Crystal & Space group & System & Theory & Remark & Result \\
\hline
TlAg2BiCl6 & R-3 & - & HSE06 & - & mean atomic volume 32 A^3/atom \\
rhombohedral CdFeC2O6 & R-3, #148 & magnetic moments reversed on every other (10-11) plane & r²SCAN & - & crystal density 4.544 g/cc; average nearest-neighbor distance 1.465 Å \\
orthorhombic BaZnMnO4 & Fmm2, #42 & - & PBEsol & doubtful: it relaxed to a cell whose proportions differ from the given one's by over 8% & mean atomic volume 13 A^3/atom \\
W3Ag2Ni & P4/mmm & - & LDA & - & density of electronic states g(E) within roughly 0.2 eV on either side of the Fermi level 0.763 states/eV per atom \\
hexagonal NiAgPd3Al & P-6m2, #187 & - & PET-OMat-S (machine-learned potential) & - & lowest ω_opt(Γ) (< 0 if imaginary) -72.33 cm-1 \\
orthorhombic RbHg2ScTe4 & I222, #23 & +0.75% [010]/[100] shear strain & r²SCAN & - & effective mass of electrons 0.59 m0 \\
Pu2O2S & P-3m1 & - & HSE06 & - & maximum spin magnetic moment on a single atom 4.954 μ_B \\
MnPt5Zn4 & P4/mmm & - & rVV10 & - & magnetic moment per atom 0.4 μ_B/atom \\